Computed values

crystal, system, method, remark, ¹⁷O quadrupolar coupling constant C_Q [MHz], EFG tensor asymmetry
"InGaZnO₄ (amorphous, low density, 5.24 g/cm³)", "O atom (bonded to 2 Ga and 1 Zn; 2.37 Å from the defect) at interstitial H (charge -1; as a hydroxyl; nearest metals In at 2.6 Å, Zn at 2.6 Å, Ga at 3.0 Å, Ga at 3.0 Å and Ga at 3.1 Å)", r2SCAN, "such values missed their lab check; a learned potential made the glass; metals trap two of the electrons, and in HSE06 such forms are almost never as stable as charge +1", -3.22, 0.73